Calculated properties

1. CaHf(SO4)3 (R3c): r²SCAN Ca c-axis RMS displacement at 298 K 0.105 Å, square root of the mean-square displacement (MSD) of Ca along an axis normal to c at 298 K 0.102 Å, Hf c-axis RMS displacement at 298 K 0.074 Å, square root of the mean-square displacement (MSD) of Hf along an axis normal to c at 298 K 0.077 Å, S c-axis RMS displacement at 298 K 0.098 Å, square root of the mean-square displacement (MSD) of S along an axis normal to c at 298 K 0.100 Å